compound	space group	theory	E_f [eV atom⁻¹]
Cr1 Ga1 O3	R3c	r2SCAN+U+rVV10	-2.27
KZnSb	P-6m2	r2SCAN+rVV10	-0.49